Calculated properties

When Pd2AgS (P21/c) is calculated with r2SCAN, the electrons per atom (filled shells, Pd 4d) is 9.2, the band centre from the Fermi level (filled shells, Pd 4d) is -2.72 eV, the electrons per atom (filled shells, Ag 4d) is 9.9, the band centre from the Fermi level (filled shells, Ag 4d) is -4.24 eV, the electrons per atom (filled shells, S 3p) is 4.4 and the band centre from the Fermi level (filled shells, S 3p) is -4.83 eV.

We ran r2SCAN+rVV10 on Cs3Sc3PaSe8 (R-3m) and found that its electrons per atom (filled shells, Cs 5p) is 6.0, its band centre from the valence band top (filled shells, Cs 5p) is -9.92 eV, its electrons per atom (filled shells, Sc 3d) is 1.6, its electrons per atom (filled shells, Pa 6d) is 2.5, its electrons per atom (filled shells, Pa 5f) is 1.8 and its band centre from the valence band top (filled shells, Pa 5f) is -1.05 eV.

We ran r2SCAN on Cu8ZnGe2 (Immm) and found that its electrons per atom (filled shells, Ge 4p) is 3.6 and its band centre from the Fermi level (filled shells, Ge 4p) is -4.15 eV.

When Sc2HfSe4 (Cmmm) is calculated with r2SCAN, the electrons per atom (filled shells, Sc 3d) is 1.9, the electrons per atom (filled shells, Hf 5d) is 2.9, the electrons per atom (filled shells, Se 4p) is 4.6 and the band centre from the Fermi level (filled shells, Se 4p) is -4.53 eV.

When BaAg<sub>2</sub>SiTeSe<sub>3</sub> (#8) is calculated with r2SCAN+rVV10, the electrons per atom (filled shells, Ag 4d) is 9.9, the band centre from the valence band top (filled shells, Ag 4d) is -4.26 eV, the electrons per atom (filled shells, Ba 5p) is 6.0, the band centre from the valence band top (filled shells, Ba 5p) is -13.82 eV, the electrons per atom (filled shells, Si 3p) is 2.3 and the electrons per atom (filled shells, Te 5s) is 1.8.

When C19H24N4O2 (P1) is calculated with r2SCAN+rVV10, the electrons per atom (filled shells, C 2p) is 2.8, the band centre from the valence band top (filled shells, C 2p) is -4.75 eV, the electrons per atom (filled shells, H 1s) is 0.7, the band centre from the valence band top (filled shells, H 1s) is -5.65 eV, the electrons per atom (filled shells, O 2p) is 4.8 and the band centre from the valence band top (filled shells, O 2p) is -3.05 eV.

We ran r2SCAN on Ni<sub>3</sub>Pt<sub>2</sub>Au (#123) and found that its electrons per atom (filled shells, Ni 3d) is 8.8, its band centre from the Fermi level (filled shells, Ni 3d) is -1.86 eV, its electrons per atom (filled shells, Pt 5d) is 9.0, its band centre from the Fermi level (filled shells, Pt 5d) is -3.73 eV, its electrons per atom (filled shells, Au 5d) is 9.7 and its band centre from the Fermi level (filled shells, Au 5d) is -4.91 eV.

We ran r2SCAN on La<sub>2</sub>Pt<sub>4</sub>Ge<sub>3</sub>As (#115) and found that its electrons per atom (filled shells, As 4p) is 3.4 and its band centre from the Fermi level (filled shells, As 4p) is -4.56 eV.

When ZrFe4P12 (Im-3) is calculated with r2SCAN, the electrons per atom (filled shells, Zr 4d) is 2.9, the band centre from the Fermi level (filled shells, Zr 4d) is -3.96 eV, the electrons per atom (filled shells, Fe 3d) is 7.1, the band centre from the Fermi level (filled shells, Fe 3d) is -2.17 eV, the electrons per atom (filled shells, P 3p) is 3.4 and the band centre from the Fermi level (filled shells, P 3p) is -4.60 eV.

We ran r2SCAN on LaRh6Ge3Si (P-6m2) and found that its electrons per atom (filled shells, Ge 4s) is 1.3, its band centre from the Fermi level (filled shells, Ge 4s) is -9.28 eV, its electrons per atom (filled shells, Ge 4p) is 2.7, its band centre from the Fermi level (filled shells, Ge 4p) is -3.93 eV, its electrons per atom (filled shells, Si 3p) is 2.6 and its band centre from the Fermi level (filled shells, Si 3p) is -4.63 eV.

When Ba<sub>2</sub>ZnIn<sub>3</sub>Al<sub>4</sub> (#115) is calculated with r2SCAN, the electrons per atom (filled shells, In 5p) is 2.5, the band centre from the Fermi level (filled shells, In 5p) is -2.78 eV, the electrons per atom (filled shells, Al 3p) is 2.4 and the band centre from the Fermi level (filled shells, Al 3p) is -2.74 eV.

We ran r2SCAN+rVV10 on C<sub>9</sub>H<sub>11</sub>FN<sub>6</sub>O<sub>2</sub> (#2) and found that its electrons per atom (filled shells, C 2p) is 2.3, its band centre from the valence band top (filled shells, C 2p) is -5.74 eV, its electrons per atom (filled shells, H 1s) is 0.6, its band centre from the valence band top (filled shells, H 1s) is -6.71 eV, its electrons per atom (filled shells, O 2p) is 4.7 and its band centre from the valence band top (filled shells, O 2p) is -3.22 eV.